An N atom (in C7H20NSi, which has no bond to the surface; bonded to H, 2 C and Si) of reacted SiMe3(NEt2) (turned into C7H20NSi (with H from the slab, with no bond to the surface)) on Ru(0001) fully covered with fcc-site H (adsorbate coverage of 0.99 per nm²) was studied in r2SCAN ΔSCF on r2SCAN+rVV10 geometries (remark: not checked against measurements; other products may be lower; the hole is probably overscreened in this small cell; a charge-transfer final state, so the main line may lie higher), where its core-level N 1s binding-energy shift (relative to N bonded to 2 C and Si in gaseous SiMe3(NEt2), after adding the adsorbate-free surface's work function) equals 3.38 eV and its final-state (screening) part of the N 1s shift (relative to N bonded to 2 C and Si in gaseous SiMe3(NEt2), after adding the adsorbate-free surface's work function) equals -1.78 eV.